At the HSE06 level, a 2D sheet of GeS shows a CBM depth below vacuum of 2.97 eV.
According to HSE06, a 2D sheet of ClScTe has a CBM depth below vacuum of 4.55 eV.
At the PBE level, a 2D sheet of Hf$_2$S$_3$Se$_3$Ti (ε$_{biax}$ = +1% in plane) shows a CBM depth below vacuum of 5.28 eV.
According to PBEsol, a 2D sheet of MoS$_2$ (ε$_{biax}$ = +0.8% in plane) has a CBM depth below vacuum of 4.26 eV.
At the PBEsol+D3 level, a 2D sheet of AgBP$_2$S$_6$ (ε$_{biax}$ = +0.75% in plane) (remark: doubtful: it relaxed to a cell whose proportions differ from the given one's by over 8%) shows a CBM depth below vacuum of 4.31 eV.
At the PBE+SOC level, a sheet of TiSnS4 shows a CBM depth below vacuum of 6.33 eV.
According to r2SCAN, a 2D sheet of Sc$_2$Te$_3$ (+2% uniaxial strain along the shortest lattice vector) has a CBM depth below vacuum of 4.72 eV.
At the PBEsol level, a 2D sheet of S$_3$Sb$_2$ (uniaxially strained in-plane by +2%, normal to a shortest lattice vector, remaining dimensions unchanged) shows a CBM depth below vacuum of 4.24 eV.